First-principles data

the reaction Al(CH3)2F* → Al(CH3)F* + CH3* on Mo(111); rev-vdW-DF2 (remark: this method missed its lab check; the saddle has no imaginary mode on a rigid slab); activation barrier from the adsorbed reactant: 0.49 eV; energy of the transition state relative to the gas-phase reactant: -2.54 eV
silver (Fm3̄m), F_Ag; PBEsol + defect scattering theory; residual resistivity in the dilute limit: 4.74 μΩ cm per at.%
solid Hf(BH4)4, molecular crystal, space group P-43m, 1 formula unit per primitive cell, hypothetical packing copied from the Zr analogue; rev-vdW-DF2 (remark: this method missed its lab check on differences between like compounds; melting and decomposition are ignored; the crystal has an imaginary mode; this functional's sublimation energies depend on the pseudopotentials); log10 of the vapor pressure in Pa (-25 °C): 0.2; log10 of the vapor pressure in Pa (25 °C): 2.3; log10 of the vapor pressure in Pa (75 °C): 3.9; sublimation temperature at a vapor pressure of 1 Torr: 292 K
(1̄11)-oriented monoclinic ZrO₂ after surface hydroxylation (4.5 × 10¹⁴ OH/cm² in bridging sites), surface O atom (bonded to 2 H and Zr; donating an H bond to F; 0.9 Å above the adsorbate-free surface's top heavy atom) beside reacted HF (split into F (on Zr) and H (on O)), coverage 0.75 per nm²; r2SCAN+rVV10 (remark: other products may be lower); shortest bond length O-H: 0.97 Å; longest bond length O-H: 0.99 Å; bond length O-Zr: 2.32 Å; hydrogen-bond length from H to its acceptor (donated to F): 1.66 Å
gaseous ZnCl(NSi2H6), name: chloro(disilylamido)zinc; ωB97M-V//ωB97X-D3(BJ); change in the cation's energy on relaxing from the neutral's geometry: -0.48 eV
monoclinic gallium oxide, vacancy-assisted diffusion of substitutional B on Ga sites, path: the lowest for long-range travel along one line, charge -3; DFT (r2SCAN) (remark: a rival form or path lies close; not checked against measurements); migration barrier at a hydrostatic volume change of -1.5%: 2.119 eV; migration barrier at a hydrostatic volume change of +1.5%: 2.147 eV; migration barrier at -2% biaxial strain in the (001) plane: 2.158 eV; migration barrier at +2% biaxial strain in the (001) plane: 2.066 eV; migration barrier at -1% strain under uniaxial stress along [100]: 2.137 eV; migration barrier at +1% strain under uniaxial stress along [100]: 2.127 eV
gallium nitride, Sn_Ga–Fᵢ center, charge 0; DFT (r2SCAN) (remark: such values missed their lab check, which had only other elements); initial-state Ga 2p binding-energy shift from the perfect crystal (mean over 2 atoms 2.5 Å from the defect's centre): -0.09 eV; initial-state Ga 2p binding-energy shift from the perfect crystal (one atom 2.7 Å from the defect's centre): 0.10 eV; initial-state Ga 2p binding-energy shift from the perfect crystal (one atom 2.8 Å from the defect's centre): 0.10 eV; initial-state Ga 2p binding-energy shift from the perfect crystal (one atom 3.5 Å from the defect's centre): -0.03 eV; initial-state Ga 2p binding-energy shift from the perfect crystal (mean over 3 atoms 4.1 Å from the defect's centre): 0.16 eV; initial-state Ga 2p binding-energy shift from the perfect crystal (mean over 2 atoms 4.8 Å from the defect's centre): -0.21 eV
WC-type molybdenum monocarbide; RPBE + Boltzmann transport with electron-phonon scattering (remark: the same calculation in r2SCAN missed its lab check on Hall coefficients for a constant mean free path); ordinary weak-field Hall coefficient at 295 K (negative if electron-like) (field along a): 5.35 ×10⁻¹⁰ m³/C; ordinary weak-field Hall coefficient at 295 K (negative if electron-like) (field along c): 8.19 ×10⁻¹⁰ m³/C; ordinary weak-field Hall coefficient at 295 K (negative if electron-like) (averaged over directions): 6.30 ×10⁻¹⁰ m³/C; phonon-limited Hall mobility at 295 K (from the means over directions): 73 cm²/(V s)
free-standing Hf₀.₅Zr₀.₅O₂ slab (parent phase: polar orthorhombic Pca21, orientation: (001), cation layers: 12), polar axis c, Hf and Zr in alternate planes, with 1 × (F⁻ added on the positive face and O replaced by F on the negative face) per 26 Å² cell; r2SCAN+rVV10 (remark: not checked against measurements); mean bond length of F bound to 2 cations (at the polarization's positive face): 2.28 Å; mean Bader charge of F bound to 2 cations (at the polarization's positive face): -0.78 e; mean bond length of O bound to 2 cations (at the polarization's positive face): 1.98 Å; mean Bader charge of O bound to 2 cations (at the polarization's positive face): -1.27 e; mean bond length of O bound to 4 cations (at the polarization's positive face): 2.19 Å; mean Bader charge of O bound to 4 cations (at the polarization's positive face): -1.35 e
gas-phase reaction MoOI4 → MoOI3 + I; PBE0-D3(BJ) (remark: not checked against measurements); reaction enthalpy at 298 K: 87.0 kJ/mol; reaction entropy at 298 K and 1 bar: 138 J/(mol K)
bare Cu(111), tricarbonyl(2,3-dimethylbutadiene)ruthenium adsorbed on a full inhibitor layer of pyridine (bound by pyridine → C5H4N* + ½ H2; 4.7 per nm²), 1.48 nm² cell; transition-state theory on optB88-vdW//r2SCAN+rVV10 (remark: not checked against measurements; with estimated vibrations); log10 of the rate constant of molecular desorption in s⁻¹ (150 °C): 12.0
tungsten (Pm3̄n), Cu diffusing by the vacancy mechanism, on W's site, paired with a vacancy of W; PBEsol on r2SCAN geometries (remark: not checked against measurements); migration barrier (in all three dimensions): 2.95 eV; top of the highest hop in which the guest moves (above the lowest guest-vacancy pair): 2.58 eV; solute-vacancy binding energy (positive if they attract): 0.13 eV